Calculated properties

WRu2 (space group Fd-3m, no. 227); WC; density of states within about 0.2 eV of the Fermi energy 1.313 states/eV per atom
PtNi3 (space group C2/m, no. 12), -0.5% strain applied along the [001] axis; GGA-PBE; density of states within about 0.2 eV of the Fermi energy 1.570 states/eV per atom; spin polarization around the Fermi energy -72.60 %; largest single-site spin moment (m_max) 0.742 μB; strain energy E_s 0.236 meV/atom; uniaxial stress σ (positive in tension) -1.220 GPa
fluorite-type PtSn2; r²SCAN; density of states within about 0.2 eV of the Fermi energy 0.306 states/eV per atom; mean carrier speed at the Fermi energy 9.626 10⁵ m/s
Hf5Co4Ni (space group P4/mmm); GGA-PBEsol; density of states within about 0.2 eV of the Fermi energy 0.977 states/eV per atom; largest single-site spin moment (m_max) 0.002 μB
YCu2In (space group Fm-3m, no. 225), keeping the ScCu2In lattice; r²SCAN; density of states within about 0.2 eV of the Fermi energy 0.292 states/eV per atom; mean carrier speed at the Fermi energy 7.329 10⁵ m/s
Sn2GeSi (space group C2/m); WC (remark: doubtful); density of states within about 0.2 eV of the Fermi energy 0.072 states/eV per atom
PtCuAl2 (space group P2/m, no. 10); GGA-PBEsol; density of states within about 0.2 eV of the Fermi energy 0.321 states/eV per atom; mean carrier speed at the Fermi energy 7.436 10⁵ m/s
lanthanum monobismuthide (space group Fm-3m, no. 225); GGA-PBE; density of states within about 0.2 eV of the Fermi energy 0.137 states/eV per atom; Hill-averaged shear modulus G_H 26.03 GPa; Young's modulus (Voigt–Reuss–Hill average) 65.99 GPa; elastic stiffness coefficient c11 115.2 GPa; elastic stiffness coefficient c12 13.41 GPa; elastic stiffness coefficient c44 16.03 GPa
elemental selenium (space group Pm-3m, no. 221), +3.6% (001) biaxial strain, out-of-plane dimension fixed; GGA-PBE; density of states within about 0.2 eV of the Fermi energy 0.558 states/eV per atom; mean in-plane stress σ_∥ (positive = tensile) 4.851 GPa
Ta3B2Si (space group P-3m1, no. 164), +0.8% strain applied along the [0001] axis; LDA; density of states within about 0.2 eV of the Fermi energy 0.383 states/eV per atom; strain energy E_s 0.345 meV/atom; uniaxial stress σ (positive in tension) 1.383 GPa
Co2Pt3Al5 (space group Cmmm); GGA-PBEsol; density of states within about 0.2 eV of the Fermi energy 0.503 states/eV per atom; spin polarization around the Fermi energy -12.12 %; largest single-site spin moment (m_max) 0.632 μB
SnBi (space group Cmce); WC; density of states within about 0.2 eV of the Fermi energy 0.557 states/eV per atom